DFT results

When ordered Sn0.5Ge0.5 (space group Pmma, orthorhombic) is calculated with SevenNet-l3i5 (machine-learned potential), the Debye temperature from elastic constants is 176.8 K. We ran PBEsol on Pb6SSe3Te2 (space group P3m1) and found that its Debye temperature from elastic constants is 200.1 K. We ran PBEsol on hcp Sc (space group P63/mmc) and found that its Debye temperature from elastic constants is 380.3 K. In the lab, it shows a Debye temperature of 359 K (hex, low-temperature value). When Cu3Cl2Br (space group Immm, orthorhombic) is calculated with GFN1-xTB (tight binding), the Debye temperature from elastic constants is 271.6 K. When Th2CoN3 (space group Immm, orthorhombic) is calculated with MACE-MPA-0 (machine-learned potential), the Debye temperature from elastic constants is 367.5 K. When Y3AlN4 (space group Cmmm) is calculated with PBEsol, the Debye temperature from elastic constants is 606.2 K. We ran PBEsol on Ga2InN3 (space group Immm) and found that its Debye temperature from elastic constants is 593.2 K. When Ge5Si9 (space group Cm, monoclinic) is calculated with Tersoff (force field), the Debye temperature from elastic constants is 476.3 K. We ran vdW-DF-cx on HfWN2 (space group P-6m2, hexagonal) and found that its Debye temperature from elastic constants is 496.6 K. When BaZrTe3 (space group Pnma, orthorhombic) is calculated with r2SCAN, the Debye temperature from elastic constants is 184.9 K. When wurtzite boron antimonide is calculated with AM05, the Debye temperature from elastic constants is 470.9 K. When ScAl2GaO6 (space group R3, rhombohedral) is calculated with PBEsol, the Debye temperature from elastic constants is 753.4 K. When LiSb (space group P4/mmm, tetragonal) is calculated with vdW-DF, the Debye temperature from elastic constants is 182.9 K. When BaPdO2 (space group P4/mmm) is calculated with MACE-MPA-0 (machine-learned potential), the Debye temperature from elastic constants is 319.2 K. We ran MACE-MPA-0+D3(BJ) (machine-learned potential) on ordered GaP0.75As0.25 (space group Amm2, orthorhombic) and found that its Debye temperature from elastic constants is 366.9 K. When IrCu (space group P-6m2, hexagonal) is calculated with PBE, the Debye temperature from elastic constants is 331.2 K. When PbHgTe2 (space group R-3m, rhombohedral) is calculated with vdW-DF-cx, the Debye temperature from elastic constants is 137.6 K. When Al4NAs3 (space group Pmm2, orthorhombic) is calculated with GFN1-xTB (tight binding), the Debye temperature from elastic constants is 351.7 K. When Si2Ge2C (space group Cm, monoclinic) is calculated with PET-OMAD-S (machine-learned potential), the Debye temperature from elastic constants is 509.5 K. When TaWC2 (space group P4/mmm, tetragonal) is calculated with PBEsol, the Debye temperature from elastic constants is 567.7 K. When α-Ti (space group P63/mmc) is calculated with r2SCAN, the Debye temperature from elastic constants is 435.7 K. Measurements on it find a Debye temperature of 420 K (low-temperature value). We ran r2SCAN on In2GaP2As (space group P3m1, trigonal) and found that its Debye temperature from elastic constants is 317.2 K. When InAl5P2As4 (space group Pmm2, orthorhombic) is calculated with PET-OMat-S (machine-learned potential), the Debye temperature from elastic constants is 379.8 K. When B4 magnesia (on the lattice of ZnO) is calculated with LDA, the Debye temperature from elastic constants is 618.2 K. As measured, unstrained MgO (periclase, Fm-3m) has a Debye temperature of 946 K (single crystal).